DFT results

TiVO4 [Cmmm], 1 + 1 superlattice
functional: DFT (PBEsol)
mean distance from Ti to its 6 nearest neighbours: 1.951 Å

O₄SnTi [No. 65], 1/1 superlattice
functional: DFT (PBE)
mean distance from Ti to its 6 nearest neighbours: 1.989 Å

C₂Hf₂O₂SnTi [No. 6], 2/2 superlattice
functional: r2SCAN meta-GGA
mean distance from Ti to its 6 nearest neighbours: 2.306 Å
mean distance from Sn to its 6 nearest neighbours: 2.665 Å

HfN₄Ta₂Ti [No. 25], 1/1 superlattice
functional: DFT (PBE)
mean distance from Ti to its 6 nearest neighbours: 2.212 Å

TiZrN2 [C2/m]
functional: DFT (PBE)
mean distance from Ti to its 6 nearest neighbours: 2.196 Å